Simulation summary

WNi5Rh2 [C2/m, No. 12] by DFT (r2SCAN) → heat of formation 0.0 eV/atom
W3O6(P2O7) [P21/m, No. 11] by r2SCAN+U → partial DOS of W 5d states at EF per eV and W atom 0.090, partial DOS of P 3p states at EF per eV and P atom 0.001, partial DOS of O 2p states at EF per eV and O atom 0.007
V2Pd8Ga [C2/m, No. 12] by DFT (r2SCAN) → 3d-projected electron count per V site in the occupied bands 3.7, DOS-weighted average of E − EF over occupied V 3d states -1.89 eV, 4d-projected electron count per Pd site in the occupied bands 9.3, DOS-weighted average of E − EF over occupied Pd 4d states -3.11 eV, 4s-projected electron count per Ga site in the occupied bands 1.2, DOS-weighted average of E − EF over occupied Ga 4s states -6.83 eV
Nb2Pt9Cu [P4/mmm, No. 123] by DFT (r2SCAN) → bare conduction-electron plasma energy Ep 2.81 eV, solar absorptance of an opaque sample 37 %, T_lum (film thickness 10 nm) 10 %, energy width ΔE of the hyperbolic window 0.00 eV, average imaginary part of the interband relative permittivity (800–2500 nm) 48